Computed values

C₁₈H₄CuF₁₀N₂O₄ (P1̄); r2SCAN+rVV10; stiffness coefficient c24: -4.3 GPa; stiffness coefficient c25: -1.3 GPa; stiffness coefficient c26: -10.8 GPa; stiffness coefficient c34: -3.5 GPa; stiffness coefficient c35: -10.5 GPa; stiffness coefficient c36: 0.7 GPa
C10H18N2O3 (P21); r2SCAN+rVV10; E_form: -0.27 eV atom⁻¹
scandium iridium germanide Sc₆IrGe₂ (P6̄2m); r2SCAN meta-GGA; average net Bader charge per Sc atom: 1.42 e; average net Bader charge per Ir atom: -3.71 e; average net Bader charge per Ge atom: -2.40 e
CaPdZn2 (Pnma); r2SCAN meta-GGA; DOS(E_F): 0.46 per eV per atom
intermetallic RhPd₂Sn₄ (R3̄m); r2SCAN meta-GGA; shortest Pd–Sn distance: 2.66 Å; shortest Rh–Sn distance: 2.72 Å
ScTi4Ni5 (P4/mmm); r2SCAN meta-GGA; stiffness coefficient c11: 202 GPa; stiffness coefficient c12: 140 GPa; stiffness coefficient c13: 108 GPa; stiffness coefficient c33: 237 GPa; stiffness coefficient c44: 49.1 GPa; stiffness coefficient c66: 55.1 GPa
intermetallic TaNbMnFe (F4̄3m); r2SCAN meta-GGA; per-atom electron population of the occupied Fe(3d) states: 6.8; occupied Fe 3d band centre relative to E_F: -2.21 eV
intermetallic Ba₂AuZn₄Al₃ (P4̄m2); r2SCAN meta-GGA; density of states at the Fermi level with spin-orbit coupling: 0.42 per eV per atom
cesium iron titanium sulfide Cs₂FeTiS₄ (Fddd); r2SCAN+rVV10; per-atom electron population of the occupied Cs(5p) states: 6.0; cesium 5p band centre (filled states only, valence band top at zero): -8.45 eV; per-atom electron population of the occupied Fe(3d) states: 6.3; iron 3d band centre (filled states only, valence band top at zero): -3.31 eV; per-atom electron population of the occupied Ti(3d) states: 2.7; per-atom electron population of the occupied S(3p) states: 4.9
silver zinc fluoride AgZnF₅ (P1̄); r2SCAN meta-GGA; m*_DOS (electrons): 3.9 m0; effective conduction band density of states (300 K): 1.9e+20 cm^-3; energy separation to the next conduction band: 0.53 eV; effective mass of a hole (m*_h): 3.3 m0; hole DOS effective mass: 5.0 m0; N_v at 300 K: 2.8e+20 cm^-3
titanium manganese gallium carbide TiMn₂GaC₂ (P6₃/mmc); r2SCAN meta-GGA (remark: metallic, and in good metals electrons carry most of the heat); K/μ: 1.43; longitudinal elastic wave velocity (v_l): 7.12 km s⁻¹; transverse speed of sound: 4.28 km s⁻¹; average elastic wave velocity v_m: 4.74 km s⁻¹; θ_D: 634 K; minimum lattice contribution to the thermal conductivity: 1.8 W/(m·K)
TiVMoAl (F-43m); r2SCAN meta-GGA; E_form: -0.29 eV atom⁻¹
palladium lead silicide Pd₅PbSi (P4/mmm); r2SCAN meta-GGA; electric field gradient (EFG) V_zz at lead nuclei: 2.95 ×10²¹ V/m²; η_Q(Pb): 0.00; electric field gradient (EFG) V_zz at silicon nuclei: -0.17 ×10²¹ V/m²; η_Q(Si): 0.00
Mg2Ag6Zn (P42/mnm); r2SCAN meta-GGA; partial DOS of Ag 4d states at E_F per eV and Ag atom: 0.028; partial DOS of Zn 3d states at E_F per eV and Zn atom: 0.004
BaSn2O3 (Imma); r2SCAN meta-GGA; K/μ: 4.15; longitudinal elastic wave velocity (v_l): 2.97 km s⁻¹; transverse speed of sound: 1.27 km s⁻¹; average elastic wave velocity v_m: 1.43 km s⁻¹; θ_D: 153 K; minimum lattice contribution to the thermal conductivity: 0.40 W/(m·K)
Ti6Fe5Ru (Immm); r2SCAN meta-GGA; E_form: -0.32 eV atom⁻¹
K4Tb3ErS8 (R-3m); r2SCAN+rVV10 shifted to the HSE06 gap; real part of the refractive index at 589 nm with the electric field perpendicular to c: 2.31; refractive index n_c at 589 nm: 2.17
intermetallic Ni₂Pd₃Cu₄ (C2/m); r2SCAN meta-GGA; E_form: -0.01 eV atom⁻¹
LiH₂Cl (Amm2); r2SCAN with spin–orbit coupling; SOC-induced valence-band spin splitting: 2 meV; conduction-band spin splitting: 0.00 meV
intermetallic La₂RhIn₃ (Pmm2); r2SCAN meta-GGA; real permittivity ε′ at 633 nm: 0.17; imaginary dielectric function ε_2(633 nm): 15
sodium chromium plutonium sulfide Na₂CrPuS₄ (P2/m); r2SCAN meta-GGA; net magnetization: 0.00 μB/atom
intermetallic Hf₆ZrNb (Amm2); r2SCAN meta-GGA; V/N: 21.9 A^3/atom
intermetallic Sc₄MgIr₂Cu (R3̄m); r2SCAN meta-GGA; density of states at the Fermi level with spin-orbit coupling: 0.64 per eV per atom; spin-orbit-corrected cohesive energy E_coh: 4.97 eV atom⁻¹
Rb₃Pa₂H₂O₅ (I4/mmm); r2SCAN meta-GGA; plasma frequency ω_p: 0.26 eV; Fermi velocity v_F (rms): 0.19 ×10⁵ m/s; product of electrical resistivity ρ and carrier mean free path λ: 168 ×10⁻¹⁶ Ω m²; lowest plasma frequency ω_p: 0.03 eV; largest principal value of ω_p: 0.31 eV; electrical resistivity times electron mean free path (ρ·λ) for transport along the best axis: 113 ×10⁻¹⁶ Ω m²